Calculated properties

| crystal | symmetry | system | theory | remark | result | lab value |
|---|---|---|---|---|---|---|
| hcp Dy | P63/mmc | - | B3LYP | 4f moments left out | magnetization M 0.60 μB/atom | saturation moment per atom = 10 μB |
| ZnIn5 | C2/m | - | DFT (r2SCAN) | - | hull distance 78 meV per atom | - |
| defect chalcopyrite mercury gallium selenide | - | - | r2SCAN+rVV10 | - | main component Vzz of the EFG tensor at Hg 4.38 ×10²¹ V/m²; η of the EFG at Hg 0.00; modulus of the mercury nuclear quadrupole coupling e²Qq/h 41.0 MHz; highest zero-field quadrupole resonance frequency of the Hg nuclei 20.5 MHz | - |
| L10 CoNi | P4/mmm | - | r2SCAN+SOC | - | MAE/V 0.70 MJ/m³; magnetocrystalline anisotropy energy 0.046 meV per magnetic atom; anisotropy field 1.2 T; κ (magnetic hardness) 0.66; upper limit of the energy product 398 kJ/m³ | Co0.5Ni0.5 (alloy, Fm-3m): magnetic anisotropy constant = -0.0108 MJ/m³ (293 K, K1; composition in %) |
| hafnium oxide | Pca2_1 | cobalt atom occupying a hafnium lattice site (Co_Hf) | r2SCAN with HSE06 band edges | - | charge-state transition level (3+/2+) referenced to the VBM 0.12 eV; charge-state transition level (3+/2+) under the CBM 5.97 eV; charge-state transition level (2+/+) referenced to the VBM 0.80 eV; charge-state transition level (2+/+) under the CBM 5.28 eV; charge-state transition level (+/0) referenced to the VBM 1.12 eV; charge-state transition level (+/0) under the CBM 4.96 eV | - |
| Y3Ir2 | R-3 | - | DFT (r2SCAN) | - | main component Vzz of the EFG tensor at Ir -18.1 ×10²¹ V/m²; η of the EFG at Ir 0.84; modulus of the iridium nuclear quadrupole coupling e²Qq/h 358 MHz; highest zero-field quadrupole resonance frequency of the Ir nuclei 199 MHz | - |
| 1T-TaSe2/1L WSe2 | - | - | r2SCAN+rVV10 | - | VL shift on addition of the two-dimensional layer -0.160 eV | - |
| K2NaIrF6 | I4/m | 193Ir Mössbauer spectrum | DFT (r2SCAN) | - | QS(Ir) 0.14 mm/s; main component Vzz of the EFG tensor at Ir 0.90 ×10²¹ V/m²; η of the EFG at Ir 0.00 | - |